crystal	space group	system	functional	lattice strain Δd/d_0 of the (0001) planes [%]
WMoSe4	P-3m1	+0.5% biaxial strain in the (0001) plane	PBE+D3(BJ)	-0.197